Task: estimate the transition-state theory on rev-vdW-DF2//r2SCAN+rVV10 result for the reaction O-H* + Hf(OiPr)4 → O-Hf(OiPr)3* + iPrOH (Hf(OiPr)4 = tetraisopropoxohafnium) at a full inhibitor layer of bis(dimethylamino)dimethylsilane (bound by SiMe2(NMe2)2 + H* → SiC4H12N* + C2H7N; 1.7 per nm²), less one molecule per cell, on a-HfO$_2$ slab with 6.7 surface OH per nm² (1.19 nm² periodic slab, gas held at 10 Pa) (remark: not checked against measurements; crowded by its periodic images; one patch of a glass that a learned potential made; with estimated vibrations).
Answer: log10 of the net rate per site in s⁻¹, ignoring competing reactions (150 °C) 4.1, log10 of the net rate per site in s⁻¹, ignoring competing reactions (250 °C) 3.9 and log10 of the net rate per site in s⁻¹, ignoring competing reactions (350 °C) 2.6

Q: What does transition-state theory on ωB97M-V//r2SCAN+rVV10 give for the reaction MoOF3* + H2 → MoHOF2* + HF on amorphous Al2O3 with 7.2 OH per nm², carrying the product of O-H* + MoOF4 → O-MoOF3* + HF (1.11 nm² cell, gas at 10 Pa) (remark: not checked against measurements; a lower path may exist; one patch of a glass that a learned potential made; the slab has a lower form)?
A: The log10 of the net rate per site in s⁻¹, ignoring competing reactions (150 °C) is -14.2, the log10 of the net rate per site in s⁻¹, ignoring competing reactions (250 °C) is -11.0, the log10 of the net rate per site in s⁻¹, ignoring competing reactions (350 °C) is -8.9 and the log10 of the net rate per site in s⁻¹, ignoring competing reactions (450 °C) is -7.3.

Task: estimate the transition-state theory on rev-vdW-DF2//r2SCAN+rVV10 result for the reaction Al(iBu)3 → Al(iBu)2* + iBu* (Al(iBu)3 = triisobutylaluminium) at a full inhibitor layer of aniline (bound by aniline → C6H6N* + ½ H2; 2.6 per nm²) on Mo(110) (clean surface) (1.54 nm² periodic slab, gas held at 10 Pa) (remark: not checked against measurements; from a constrained structure, not a true saddle; the final products' energy is unknown; with estimated vibrations).
Answer: log10 of the net rate per site in s⁻¹, ignoring competing reactions (150 °C) -38.8, log10 of the net rate per site in s⁻¹, ignoring competing reactions (250 °C) -32.1 and log10 of the net rate per site in s⁻¹, ignoring competing reactions (350 °C) -27.5

Q: What does transition-state theory on optB88-vdW//r2SCAN+rVV10 give for the reaction Ru(dmpd)* + H2 → RuH(dmpd)* + H* (with that H on an atom that held the fragment) on amorphous MoO3 with 4.1 OH per nm² (a model of molybdenum's native oxide), carrying the product of O-H* + Ru(dmpd)2 → O-Ru(dmpd)* + Hdmpd (1.46 nm² periodic slab, gas held at 10 Pa) (remark: not checked against measurements; from a constrained structure, not a true saddle; its electronic state is in doubt; one patch of a glass that a learned potential made; the precursor's own reaction is doubtful; the product can fall back, so it assumes a further step that takes 1 s; with estimated vibrations)?
A: The log10 of the net rate per site in s⁻¹, ignoring competing reactions (150 °C) is -9.3, the log10 of the net rate per site in s⁻¹, ignoring competing reactions (250 °C) is -9.0, the log10 of the net rate per site in s⁻¹, ignoring competing reactions (350 °C) is -9.3 and the log10 of the net rate per site in s⁻¹, ignoring competing reactions (450 °C) is -9.5.

Q: What does transition-state theory on r2SCAN+rVV10 give for the reaction Si(NCO)4 → Si(NCO)3* + NCO* at a full inhibitor layer of butanethiol (bound by BuSH → C4H9S* + ½ H2; 6.1 per nm²), less one molecule per cell, on bare Cu(111) (1.48 nm² cell, gas at 10 Pa) (remark: not checked against measurements; a higher saddle may lie on the way; from a constrained structure, not a true saddle; the product can fall back, so it assumes a further step that takes 1 s; with estimated vibrations)?
A: The log10 of the net rate per site in s⁻¹, ignoring competing reactions (150 °C) is -25.1, the log10 of the net rate per site in s⁻¹, ignoring competing reactions (250 °C) is -22.9 and the log10 of the net rate per site in s⁻¹, ignoring competing reactions (350 °C) is -21.5.

Q: What does transition-state theory on r2SCAN+rVV10 give for the reaction ZrCp(NMe2)3 → Zr(C5H5)(NMe2)2* + NMe2* (ZrCp(NMe2)3 = (cyclopentadienyl)tris(dimethylamido)zirconium) on bare (100) face of TiN (1.16 nm² periodic slab, gas held at 10 Pa) (remark: this method missed its lab check on sticking probabilities; a higher saddle may lie on the way; a structure isn't fully relaxed; crowded by its periodic images; the product can fall back, so it assumes a further step that takes 1 s)?
A: The log10 of the net rate per site in s⁻¹, ignoring competing reactions (150 °C) is 3.0, the log10 of the net rate per site in s⁻¹, ignoring competing reactions (250 °C) is 4.0, the log10 of the net rate per site in s⁻¹, ignoring competing reactions (350 °C) is 3.8 and the log10 of the net rate per site in s⁻¹, ignoring competing reactions (450 °C) is 1.3.

Task: estimate the transition-state theory on rev-vdW-DF2//r2SCAN+rVV10 result for the reaction Hf(NMe2)4 → C8H23HfN4* + H* (by C-H scission; Hf(NMe2)4 = tetrakis(dimethylamido)hafnium) at a full inhibitor layer of p-toluidine (bound by toluidine → C7H8N* + ½ H2; 1.9 per nm²) on Ru(0001) (clean surface) (1.57 nm² periodic slab, gas held at 10 Pa) (remark: not checked against measurements; an unconfirmed saddle; assumes that the H is carried off; with estimated vibrations).
Answer: log10 of the net rate per site in s⁻¹, ignoring competing reactions (150 °C) -14.8, log10 of the net rate per site in s⁻¹, ignoring competing reactions (250 °C) -13.3 and log10 of the net rate per site in s⁻¹, ignoring competing reactions (350 °C) -12.2

Q: What does transition-state theory on optB88-vdW//r2SCAN+rVV10 give for the reaction Ru(EtCp)2 → Ru(EtCp)* + EtCp* (Ru(EtCp)2 = bis(ethylcyclopentadienyl)ruthenium) on H-covered Co(0001) (1 ML, fcc sites) (0.84 nm² periodic slab, gas held at 10 Pa) (remark: r2SCAN+rVV10 missed its lab check on sticking probabilities; a higher saddle may lie on the way; an unconfirmed saddle; another reaction may be faster; crowded by its periodic images; the product can fall back, so it assumes a further step that takes 1 s; with estimated vibrations)?
A: The log10 of the net rate per site in s⁻¹, ignoring competing reactions (150 °C) is -17.8, the log10 of the net rate per site in s⁻¹, ignoring competing reactions (250 °C) is -16.8, the log10 of the net rate per site in s⁻¹, ignoring competing reactions (350 °C) is -16.3 and the log10 of the net rate per site in s⁻¹, ignoring competing reactions (450 °C) is -15.9.

Q: What does transition-state theory on rev-vdW-DF2//r2SCAN+rVV10 give for the reaction [C2H3O2]* + Ru(C6H6)(chd) → [C2H3O2]Ru(C6H6)* + chd (Ru(C6H6)(chd) = (benzene)(1,3-cyclohexadiene)ruthenium) at a full inhibitor layer of acetic acid (bound by AcOH + OH* → C2H3O2* + H2O; 0.7 per nm²) on methyl-terminated amorphous SiO$_2$ with residual OH (2.8 Si-CH$_3$ and 1.4 OH per nm²), a model of SiOCH (1.45 nm² periodic slab, gas held at 10 Pa) (remark: not checked against measurements; from a constrained structure, not a true saddle; one patch of a glass that a learned potential made; the products lie above the transition state; the separated products may be too high; the slab may have a lower form; with estimated vibrations)?
A: The log10 of the net rate per site in s⁻¹, ignoring competing reactions (150 °C) is -34.3, the log10 of the net rate per site in s⁻¹, ignoring competing reactions (250 °C) is -27.6 and the log10 of the net rate per site in s⁻¹, ignoring competing reactions (350 °C) is -23.4.

Q: What does transition-state theory on rev-vdW-DF2//r2SCAN+rVV10 give for the reaction [C8H18O3P]* + Mo(CO)6 → [C8H18O3P]Mo(CO)5* + CO at a full inhibitor layer of octylphosphonic acid (bound by OctPO3H2 + NH2* → PC8H18O3* + NH3; 4.3 per nm²) on a-Si$_3$N$_4$ with 4.3 NH$_2$/nm² and 4.3 NH/nm² (1.16 nm² periodic slab, gas held at 10 Pa) (remark: not checked against measurements; from a constrained structure, not a true saddle; its edge-sharing tetrahedra may be unusually reactive; one patch of a glass that a learned potential made; the final products' energy is unknown; the slab has a lower form; with estimated vibrations)?
A: The log10 of the net rate per site in s⁻¹, ignoring competing reactions (150 °C) is -52.6, the log10 of the net rate per site in s⁻¹, ignoring competing reactions (250 °C) is -42.6 and the log10 of the net rate per site in s⁻¹, ignoring competing reactions (350 °C) is -35.8.

Q: What does transition-state theory on rev-vdW-DF2//r2SCAN+rVV10 give for the reaction C4H11Si* → C4H9* + H2Si* at a full inhibitor layer of butylsilane (bound by SiH3(nBu) → SiC4H11* + ½ H2; 4.7 per nm²) on W(110) (clean surface) (1.48 nm² surface unit cell) (remark: r2SCAN+rVV10 missed its lab check on layers' densities and losses; a higher saddle may lie on the way; the product can fall back, so it assumes a further step that takes 1 s; the products may lie far above their lowest places; with estimated vibrations)?
A: The log10 of the net rate per site in s⁻¹, ignoring competing reactions (150 °C) is -18.7, the log10 of the net rate per site in s⁻¹, ignoring competing reactions (250 °C) is -15.2, the log10 of the net rate per site in s⁻¹, ignoring competing reactions (350 °C) is -12.7 and the log10 of the net rate per site in s⁻¹, ignoring competing reactions (450 °C) is -11.0.

Task: estimate the transition-state theory on rev-vdW-DF2//r2SCAN+rVV10 result for the reaction [C4H9S]* + HfCl4 → Cl* + [C4H9S]HfCl3 at a full inhibitor layer of butanethiol (bound by BuSH + OH* → C4H9S* + H2O; 5.8 per nm²) on hydroxylated h-La$_2$O$_3$(0001) with 10.0 OH nm⁻² (1.20 nm² periodic slab, gas held at 10 Pa) (remark: not checked against measurements; a higher saddle may lie on the way; from a constrained structure, not a true saddle; other bonds change too; the slab has a lower form; the surface has many forms, and lower ones may exist; with estimated vibrations).
Answer: log10 of the net rate per site in s⁻¹, ignoring competing reactions (150 °C) -29.2, log10 of the net rate per site in s⁻¹, ignoring competing reactions (250 °C) -24.1 and log10 of the net rate per site in s⁻¹, ignoring competing reactions (350 °C) -20.6

Q: What does transition-state theory on optB88-vdW//r2SCAN+rVV10 give for the reaction Hf(NMe2)4 → C8H23HfN4* + H* (by C-H scission; Hf(NMe2)4 = tetrakis(dimethylamido)hafnium) at a full inhibitor layer of butanethiol (bound by BuSH → C4H9S* + H*; 3.6 per nm²), less one molecule per cell, on clean CoSi$_2$(111) surface with Si-Co-Si trilayer termination (1.10 nm² periodic slab, gas held at 10 Pa) (remark: not checked against measurements; assumes that the H is carried off; other bonds change too; with estimated vibrations)?
A: The log10 of the net rate per site in s⁻¹, ignoring competing reactions (150 °C) is -11.8, the log10 of the net rate per site in s⁻¹, ignoring competing reactions (250 °C) is -10.9 and the log10 of the net rate per site in s⁻¹, ignoring competing reactions (350 °C) is -10.5.

Q: What does transition-state theory on rev-vdW-DF2//r2SCAN+rVV10 give for the reaction Ru(dmbd)(CO)3 → C9H9O3Ru* + H* (by C-H scission, with the H going to the surface's N; Ru(dmbd)(CO)3 = tricarbonyl(2,3-dimethylbutadiene)ruthenium) on distorted cubic TaN(100), bare (1.54 nm² periodic slab, gas held at 10 Pa) (remark: this method missed its lab check on sticking probabilities; a structure isn't fully relaxed; includes a rearrangement of the surface; its electronic state is in doubt; the adsorbed molecule has a nearly broken bond; the ideal slab's distortion is peculiar to this cell; the product can fall back, so it assumes a further step that takes 1 s; with estimated vibrations)?
A: The log10 of the net rate per site in s⁻¹, ignoring competing reactions (150 °C) is -7.6, the log10 of the net rate per site in s⁻¹, ignoring competing reactions (250 °C) is -6.0, the log10 of the net rate per site in s⁻¹, ignoring competing reactions (350 °C) is -4.9 and the log10 of the net rate per site in s⁻¹, ignoring competing reactions (450 °C) is -4.2.

Task: estimate the transition-state theory on r2SCAN+rVV10 result for the reaction MoO2Cl2 → MoO2Cl* + Cl* at a full inhibitor layer of aniline (bound by aniline + OH* → C6H6N* + H2O; 4.9 per nm²), less one molecule per cell, on ZnO(0001) (wurtzite, hydroxylated, bridging OH 5.6/nm²) (1.44 nm² periodic slab, gas held at 10 Pa) (remark: not checked against measurements; from a constrained structure, not a true saddle; in the adsorbed product the ligand only bridges to the surface; other bonds change too; the polar slab has an unscreened field; the product can fall back, so it assumes a further step that takes 1 s; the top may be a constrained point on the way into the layer; the top of the way in, as none of the reaction's own was located; with estimated vibrations).
Answer: log10 of the net rate per site in s⁻¹, ignoring competing reactions (250 °C) -1.3, log10 of the net rate per site in s⁻¹, ignoring competing reactions (400 °C) -2.3 and log10 of the net rate per site in s⁻¹, ignoring competing reactions (550 °C) -4.3

Q: What does transition-state theory on optB88-vdW//r2SCAN+rVV10 give for the reaction Ru(tmm)(CO)3 → Ru(tmm)(CO)2* + CO (Ru(tmm)(CO)3 = tricarbonyl(trimethylenemethane)ruthenium) at a full inhibitor layer of (dimethylamino)trimethylsilane (bound by SiMe3(NMe2) + H* → SiC3H9* + C2H7N; 2.8 per nm²), less one molecule per cell, on native cobalt oxide, modelled as wurtzite CoO(0001) with 5.7 bridging OH/nm² (1.40 nm² periodic slab, gas held at 10 Pa) (remark: not checked against measurements; this method nearly closes the oxide's gap; with estimated vibrations)?
A: The log10 of the net rate per site in s⁻¹, ignoring competing reactions (150 °C) is -10.7, the log10 of the net rate per site in s⁻¹, ignoring competing reactions (250 °C) is -8.8 and the log10 of the net rate per site in s⁻¹, ignoring competing reactions (350 °C) is -7.5.

Q: What does transition-state theory on ωB97M-V//r2SCAN+rVV10 give for the reaction Ru(C5H5)(CO)2* + H2 → RuH(C5H5)(CO)2* + H* (with that H on an atom that held the fragment, and then RuC7H6O2 leaves to the gas) on a-Ta$_2$O$_5$, 4.7 OH·nm⁻², with O-Ru(C$_5$H$_5$)(CO)$_2$* from CpRu(CO)2Et (O-H* + RuCpEt(CO)2 → O-Ru(C$_5$H$_5$)(CO)$_2$* + C$_2$H$_6$) (1.27 nm² periodic slab, gas held at 10 Pa) (remark: not checked against measurements; an upper limit; one patch of a glass that a learned potential made; the slab has a lower form)?
A: The log10 of the net rate per site in s⁻¹, ignoring competing reactions (150 °C) is -11.2, the log10 of the net rate per site in s⁻¹, ignoring competing reactions (250 °C) is -8.4, the log10 of the net rate per site in s⁻¹, ignoring competing reactions (350 °C) is -6.5 and the log10 of the net rate per site in s⁻¹, ignoring competing reactions (450 °C) is -5.1.

Task: estimate the transition-state theory on optB88-vdW//r2SCAN+rVV10 result for the reaction Si-H* + Hf(MeCp)2Me(OMe) → Si-Hf(MeCp)2Me* + MeOH (Hf(MeCp)2Me(OMe) = methoxo(methyl)bis(methylcyclopentadienyl)hafnium) on H-terminated Si(110) (one H per top-layer Si atom) (1.25 nm² periodic slab, gas held at 10 Pa) (remark: r2SCAN+rVV10 missed its lab check on sticking probabilities; a lower path may exist; the saddle may be that of another motion; with estimated vibrations).
Answer: log10 of the net rate per site in s⁻¹, ignoring competing reactions (150 °C) -21.2, log10 of the net rate per site in s⁻¹, ignoring competing reactions (250 °C) -17.6, log10 of the net rate per site in s⁻¹, ignoring competing reactions (350 °C) -15.2 and log10 of the net rate per site in s⁻¹, ignoring competing reactions (450 °C) -13.4

Task: estimate the transition-state theory on HSE06-D3(BJ)//r2SCAN+rVV10 result for the reaction MoCl5 → MoCl4* + Cl* at a full inhibitor layer of acetylacetone (enol) (bound by Hacac + OH* → C5H7O2* + H2O; 3.0 per nm²) on hydroxylated monoclinic ZrO$_2$ (-111) surface with a bridging OH density of 4.5 nm⁻² (1.33 nm² periodic slab, gas held at 10 Pa) (remark: not checked against measurements; from a constrained structure, not a true saddle; the adsorbed precursor is ionized, so this holds only at about one per cell; the inhibitors move aside, over an unknown barrier; the product can fall back, so it assumes a further step that takes 1 s; the top may be a constrained point on the way into the layer; with estimated vibrations).
Answer: log10 of the net rate per site in s⁻¹, ignoring competing reactions (250 °C) -11.4

Task: estimate the transition-state theory on rev-vdW-DF2//r2SCAN+rVV10 result for the reaction [C2H5O]* + Hf(NMe2)4 → NMe2* + [C2H5O]Hf(NMe2)3 (Hf(NMe2)4 = tetrakis(dimethylamido)hafnium) at a full inhibitor layer of ethanol (bound by EtOH → C2H5O* + H*; 5.1 per nm²) on bare TiSi$_2$ (C54) (001) (1.57 nm² periodic slab, gas held at 10 Pa) (remark: not checked against measurements; a surface atom is drawn up, over an unknown barrier; from a constrained structure, not a true saddle; includes a rearrangement of the surface; the slab has a lower form; the top may be a constrained point on the way into the layer; with estimated vibrations).
Answer: log10 of the net rate per site in s⁻¹, ignoring competing reactions (150 °C) -14.4, log10 of the net rate per site in s⁻¹, ignoring competing reactions (250 °C) -13.0 and log10 of the net rate per site in s⁻¹, ignoring competing reactions (350 °C) -12.1